Crystal  Symmetry  Functional  Result
Zr4PtC2  Cmcm  r2SCAN meta-GGA  volume per atom 16.5 Å³/atom
monoclinic AgZnCl$_{3}$  C2/c  r2SCAN+rVV10  effective mass of electrons 0.35 m_0
triclinic Lu$_{11}$Y$_{5}$O$_{24}$  P1  r2SCAN meta-GGA  11 component of the elastic stiffness tensor in Voigt notation 264 GPa; 12 component of the elastic stiffness tensor in Voigt notation 106 GPa; 13 component of the elastic stiffness tensor in Voigt notation 105 GPa; 22 component of the elastic stiffness tensor in Voigt notation 258 GPa; 23 component of the elastic stiffness tensor in Voigt notation 111 GPa; 33 component of the elastic stiffness tensor in Voigt notation 259 GPa
RbNa2NbBr8  P-1  r2SCAN+rVV10  heat of formation -1.35 eV atom⁻¹
hexagonal TiNbIn  P6$_{3}$/mmc  r2SCAN meta-GGA  free-carrier plasma energy without interband screening 3.01 eV; unscreened plasma energy (minimum over polarisation directions) 2.64 eV; energy of the lowest-lying plasmon 16.61 eV; solar absorptance of an opaque sample 43 %; T$_{vis}$ of a 10 nm film 19 %; bandwidth of hyperbolic dispersion 0.00 eV
orthorhombic MnRhIrPt  Pmmm  r2SCAN meta-GGA  44 component of the elastic stiffness tensor in Voigt notation 152 GPa; 55 component of the elastic stiffness tensor in Voigt notation 171 GPa; 66 component of the elastic stiffness tensor in Voigt notation 183 GPa
orthorhombic MnIr$_{3}$Ga$_{2}$  Cmmm  r2SCAN meta-GGA  average QTAIM atomic volume of Mn 9.4 Å³; average QTAIM atomic volume of Ir 18.2 Å³; average QTAIM atomic volume of Ga 9.7 Å³
BaLaNi2P2  P-3m1  r2SCAN meta-GGA  band center ε_3d − E$_{F}$ of occupied Ni states -1.64 eV; P 3p orbital occupancy per atom 4.2; band center ε_3p − E$_{F}$ of occupied P states -3.17 eV
LaPd4In6  P-6m2  r2SCAN meta-GGA  lanthanum electric field gradient (V$_{zz}$) -6.91 ×10²¹ V/m²; asymmetry parameter of the electric field gradient at La 0.00; absolute value of eQV_zz/h at the lanthanum nucleus 34.4 MHz; frequency of the uppermost La NQR line 7.37 MHz
orthorhombic Zr$_{2}$TaRu$_{3}$  Cmmm  r2SCAN meta-GGA  zirconium electric field gradient (V$_{zz}$) -1.00 ×10²¹ V/m²; asymmetry parameter of the electric field gradient at Zr 0.44; absolute value of eQV_zz/h at the zirconium nucleus 4.24 MHz; frequency of the uppermost Zr NQR line 1.23 MHz; tantalum electric field gradient (V$_{zz}$) 2.96 ×10²¹ V/m²; asymmetry parameter of the electric field gradient at Ta 0.89
tetragonal Zr$_{2}$VNi$_{9}$  P4/mmm  r2SCAN meta-GGA  Im ε$_{inter}$ at ħω = 0.5 eV 28; Im ε$_{inter}$ at ħω = 0.75 eV 24; Im ε$_{inter}$ at ħω = 1 eV 29; Im ε$_{inter}$ at ħω = 1.25 eV 34; Im ε$_{inter}$ at ħω = 1.5 eV 44; Im ε$_{inter}$ at ħω = 2 eV 49
monoclinic CdMn$_{2}$Br$_{6}$  C2/m  r2SCAN+U+rVV10  valence-band density-of-states effective mass 5.2 m_0; valence-band effective DOS at room temperature 3e+20 per cm³; energy offset ΔE to the next same-spin valence band 0.01 eV
tetragonal IrPt$_{6}$Cu  I4/mmm  r2SCAN meta-GGA  volume per atom 14.7 Å³/atom
monoclinic C$_{8}$H$_{16}$N$_{4}$O$_{2}$  P2$_{1}$/c  r2SCAN + SOC  magnitude of the valence-band spin splitting 0.00 meV; valence-band spin-splitting strength α$_{v}$ 0.00 eV Å; magnitude of the conduction-band spin splitting 0.00 meV; conduction-band spin-splitting coefficient α 0.00 eV Å
orthorhombic YHfFe$_{10}$  Pmmm  r2SCAN meta-GGA  N(E$_{F}$) 0.53 per eV per atom
triclinic Ba$_{11}$Ta$_{6}$S$_{26}$  P1  r2SCAN + SOC  magnitude of the valence-band spin splitting 0.00 meV; valence-band spin-splitting strength α$_{v}$ 0.05 eV Å; magnitude of the conduction-band spin splitting 0.00 meV; conduction-band spin-splitting coefficient α 0.15 eV Å